Q: What does DFT-HSE06 give for a N-for-O substitution neighboring Zn on the Ga site in InGaZnO4 (P2/m) (Ga and Zn ordered in rows, charge +1, spin 1/2, on the O site with 2 Ga and 2 Zn at a mean 1.99 Å, about Cs symmetry, nucleus: Ga with 3 O at 1.84 Å and 1 N at 1.88 Å, 1.88 Å from the atom with the most spin) (remark: this charge is never the stable one; the isotropic part lacks core polarization)?
A: The isotropic ⁶⁹Ga hyperfine coupling a is -74.9 MHz and the axial ⁶⁹Ga hyperfine coupling b (A∥ = a + 2b) is 2.17 MHz.

Q: What does DD-PBE0 on HSE06 geometries give for Ga on the N site in wurtzite GaN (charge 0, spin 1, about C3v symmetry, nucleus: Ga with 4 N at 1.93 to 1.96 Å, 4.98 Å from the atom with the most spin, mean of 6 alike) (remark: the isotropic part lacks core polarization)?
A: The isotropic ⁶⁹Ga hyperfine coupling a is 25.2 MHz and the axial ⁶⁹Ga hyperfine coupling b (A∥ = a + 2b) is 1.92 MHz.

Task: estimate the DD-PBE0 on HSE06 geometries result for an Al-for-Ga substitution neighboring an O interstitial in monoclinic Ga2O3 (charge +1, spin 1/2, on the Ga site with 6 O at a mean 2.00 Å, about C1 symmetry, nucleus: Ga with 4 O at 1.79 to 2.06 Å, 2.41 Å from the atom with the most spin) (remark: the isotropic part lacks core polarization).
Answer: isotropic ⁶⁹Ga hyperfine coupling a -6.87 MHz and axial ⁶⁹Ga hyperfine coupling b (A∥ = a + 2b) 1.11 MHz

Q: What does DFT-HSE06 give for the Ga vacancy in zincblende GaP (charge 0, spin 3/2, about Td symmetry, nucleus: Ga with 4 P at 2.36 Å, 7.16 Å from the atom with the most spin, mean of 4 alike) (remark: the isotropic part lacks core polarization)?
A: The isotropic ⁶⁹Ga hyperfine coupling a is -0.74 MHz and the axial ⁶⁹Ga hyperfine coupling b (A∥ = a + 2b) is 0.02 MHz.